Computed values

DFT-r2SCAN predicts that a neutral Sr interstitial in BaSrHf2O6 [Cmmm] (30-atom cell) (remark: doubtful) has a net spin magnetisation per cell of 0.222 μ_B and a highest spin moment of any atom of 0.035 μ_B.
PBE+D3(BJ) predicts that a 2D form of VSnS4 [C2/m] (1 monolayer) has a cleavage energy Ecl of 0.43 J/m2.